First-principles data

compound, symmetry, theory, bulk modulus [GPa]
rhombohedral In6MoO12, "R-3, rhombohedral", r2SCAN, 172
rhombohedral InNbO3, "R-3, rhombohedral", r2SCAN+rVV10, 39